Simulation summary

According to r2SCAN, Sn₃Ir₃Hf₂Lu [Imm2, #44] has a density of 12.47 g/cm³, an energy above competing phases of 45 meV/atom, a cohesive energy of 6.14 eV/atom and a states at Fermi level of 1.15 per eV per atom. At the r2SCAN level, PtKSi₃ [I4mm, #107] shows a density of 5.69 g/cm³, a cohesive energy of 4.38 eV/atom and a states at Fermi level of 0.412 per eV per atom. According to r2SCAN, Ni₄ScY [F4̄3m, #216] has a density of 7.17 g/cm³, a cohesive energy of 4.88 eV/atom and a states at Fermi level of 0.50 per eV per atom. According to r2SCAN+rVV10, Pd₃Te₄ [R3̄m, #166] has a density of 8.39 g/cm³, an energy above competing phases of 50 meV/atom, a cohesive energy of 3.65 eV/atom and a states at Fermi level of 0.50 per eV per atom. At the PBE level, AgMg₂Li [Fm3̄m, #225] shows a density of 3.63 g/cm³, an energy above competing phases of -52 meV/atom, a cohesive energy of 2.00 eV/atom and a states at Fermi level of 0.35 per eV per atom. At the PBE level, huntite-type TbAl₃B₄O₁₂ shows a density of 4.25 g/cm³ and an energy above competing phases of 0 meV/atom. According to r2SCAN, MnCoO₃ [C2/m, #12] has a density of 5.27 g/cm³, an energy above competing phases of 47 meV/atom, a cohesive energy of 4.99 eV/atom and a states at Fermi level of 0.15 per eV per atom. According to r2SCAN+rVV10, TlBiTe2 [R-3m] has a density of 7.97 g/cm³, an energy above competing phases of -39 meV/atom and a cohesive energy of 2.80 eV/atom. Experimentally, TlBiTe2 (R-3m) has a density of 8.06 g/cm³ (rhombohedral, experimental density). At the r2SCAN+rVV10 level, BiK₂BS₄ [P2₁/m, #11] shows a density of 3.42 g/cm³, an energy above competing phases of 37 meV/atom and a cohesive energy of 3.82 eV/atom. According to r2SCAN, AgMgLaLi [F4̄3m, #216] has a density of 4.84 g/cm³, an energy above competing phases of 52 meV/atom, a cohesive energy of 2.67 eV/atom and a states at Fermi level of 0.93 per eV per atom. According to r2SCAN, cubic RuTe₂ has a density of 8.85 g/cm³, an energy above competing phases of 11 meV/atom and a cohesive energy of 4.00 eV/atom. When it is measured, the density is 9.066 g/cm³ (pyrite). At the r2SCAN+rVV10 level, ScRbF₄ [P4/mbm, #127] shows a density of 3.47 g/cm³, an energy above competing phases of 39 meV/atom and a cohesive energy of 5.33 eV/atom. At the r2SCAN level, ordered CsHg₀.₅Cd₀.₅F₃ [Fm3̄m, #225] shows a density of 6.19 g/cm³, an energy above competing phases of 1 meV/atom and a cohesive energy of 3.28 eV/atom. At the r2SCAN+rVV10 level, CuRbCl₂ [C2/c, #15] shows a density of 3.56 g/cm³, an energy above competing phases of 26 meV/atom and a cohesive energy of 3.35 eV/atom. According to r2SCAN+U, MnPd2F6 [Cmmm] has a density of 5.12 g/cm³ and an energy above competing phases of 20 meV/atom. According to PBE, Ru₂Ta₃Si₃ [Cmcm, #63] has a density of 11.38 g/cm³, an energy above competing phases of 58 meV/atom, a cohesive energy of 7.03 eV/atom and a states at Fermi level of 0.49 per eV per atom.